{"compound": "O vacancy with added H and F near the interface of amorphous Al2O3 on β-Ga2O3(-201)", "system": "a-Al₂O₃ side of interface 1, d = 1.1 Å", "method": "HISS", "remark": "one site in one model; a lower structure may be missing; its depth differs with its charge; not checked against measurements", "passivation reaction energy (negative if exothermic) exchanging atoms with H2 molecules and F2 molecules (Fermi level at mid-gap of β-Ga2O3) [eV]": -6.51, "passivation reaction energy (negative if exothermic) from HF (Fermi level at mid-gap of β-Ga2O3) [eV]": -3.47}